DFT-PBE run on titanium molybdenum nitride (TiMoN) (space group P2₁/c, monoclinic) (remark: doubtful: it includes the strain energy of another functional's geometry) finished: energy per atom referenced to the Imma atomic arrangement = -4.418 meV/atom
LAK run on Nb₂CN (space group R-3m, rhombohedral) (remark: doubtful: it includes the strain energy of another functional's geometry) finished: energy per atom referenced to the Imma atomic arrangement = -28.39 meV/atom